Computed values

An In atom (bonded to 6 O; 3.38 Å from the defect) at interstitial H (charge -1; as H on metal; nearest metals Ga at 1.6 Å, In at 2.0 Å, Ga at 2.9 Å, Ga at 3.1 Å and Ga at 3.1 Å) in InGaZnO4 (amorphous, low density, 5.24 g/cm³) was studied in DFT-r2SCAN (remark: such values missed their lab check, which had only other elements; a learned potential made the glass; usually not the lowest form at this charge), where its quadrupole coupling C_Q of ¹¹⁵In equals -245 MHz and its field-gradient asymmetry η equals 0.28.